When an inhibitor layer of FC6H4NH2 (bound by FC6H4NH2 + OH* → C6H5NF* + H2O) on amorphous SiO2 with 4.1 OH/nm² (slab cell with a surface area of 1.45 nm²) is calculated with ωB97M-V//r2SCAN+rVV10 (remark: r2SCAN+rVV10 missed its lab check on layers' densities and losses; one patch of a glass that a learned potential made; the full layer is unfavourable at 200 °C and 100 Pa; the slab has a lower form; this layer may not form), the saturation coverage (until sites run out or further molecules gain over 0.6 eV less than the first) is 3.4 molecules per nm².